DFT results

When Zr2NbSiN2 in Cm is calculated with r²SCAN, the density of electronic states g(E) within roughly 0.4 eV on either side of the Fermi level is 0.397 states/eV per atom.

We ran GGA-PBEsol on the point defect Ag_Cu in HgBa2CuO4 in P4/mmm (1 in 4) and found that its density of electronic states g(E) within roughly 0.4 eV on either side of the Fermi level is 0.097 states/eV per atom.

When the neutral point defect Y_i in YPbPSe in P4/mmm (32-atom cell) is calculated with GGA-PBE, the density of electronic states g(E) within roughly 0.4 eV on either side of the Fermi level is 0.237 states/eV per atom.

When Zr substituting for Cr in CrH2 in Fm-3m (1 in 8) is calculated with GGA-PBEsol (remark: not the ground state), the density of electronic states g(E) within roughly 0.4 eV on either side of the Fermi level is 0.571 states/eV per atom, the electron spin polarization in an energy window around EF is 13.74 %, the net spin magnetization integrated over the cell is 6.924 μB and the maximum atom-resolved spin moment is 1.313 μB.